Simulation summary

HSE predicts that V_{Ga}–Zn_{Ga} in wurtzite GaN (total magnetic moment 2 μB for q = -2 and 1 μB for q = -3, metastable configuration at q = -3) (remark: the pair isn't bound at some charges; such values missed their lab check) has a relaxation energy (charge -2, from the geometry of charge -3) of 0.56 eV, a Huang Rhys factor (charge -2, from the geometry of charge -3) of 13, an effective phonon energy (charge -2, along the -2/-3 configuration coordinate) of 36 meV, a relaxation energy (charge -3, from the geometry of charge -2) of 0.64 eV, a Huang Rhys factor (charge -3, from the geometry of charge -2) of 14 and an effective phonon energy (charge -3, along the -2/-3 configuration coordinate) of 39 meV.

HISS predicts that a H interstitial defect complexed with a vanadium-for-Si substitution in 4H-SiC in No. 186 (Si_k site, net magnetic moment 1 μB when the charge is +1 and 2 μB when it is 0) (remark: such values missed their lab check) has a relaxation energy (charge +1, from the geometry of charge 0) of 0.56 eV, a Huang Rhys factor (charge +1, from the geometry of charge 0) of 14, an effective phonon energy (charge +1, along the +1/0 configuration coordinate) of 36 meV, a relaxation energy (charge 0, from the geometry of charge +1) of 0.59 eV, a Huang Rhys factor (charge 0, from the geometry of charge +1) of 16 and an effective phonon energy (charge 0, along the +1/0 configuration coordinate) of 32 meV.

HISS gives V_{O}–Lu_{Hf} in monoclinic HfO2 in No. 14 (3-fold Hf-coordinated O site, mean distance 2.08 Å, total magnetic moment 1 μB for q = 0 and 0 μB for q = -1) (remark: such values missed their lab check) a relaxation energy (charge 0, from the geometry of charge -1) of 1.05 eV, a Huang Rhys factor (charge 0, from the geometry of charge -1) of 32, an effective phonon energy (charge 0, along the 0/-1 configuration coordinate) of 26 meV, a relaxation energy (charge -1, from the geometry of charge 0) of 0.99 eV, a Huang Rhys factor (charge -1, from the geometry of charge 0) of 31 and an effective phonon energy (charge -1, along the 0/-1 configuration coordinate) of 26 meV.

HISS predicts that Pt_{Si}–N_{Si} in c-Si (spin magnetic moments of 0 and 1 μB in charge states +1 and 0, respectively) (remark: one charge is never the lowest (negative U); such values missed their lab check) has a relaxation energy (charge +1, from the geometry of charge 0) of 0.15 eV, a Huang Rhys factor (charge +1, from the geometry of charge 0) of 7.2, an effective phonon energy (charge +1, along the +1/0 configuration coordinate) of 21 meV, a relaxation energy (charge 0, from the geometry of charge +1) of 0.14 eV, a Huang Rhys factor (charge 0, from the geometry of charge +1) of 7.1 and an effective phonon energy (charge 0, along the +1/0 configuration coordinate) of 20 meV.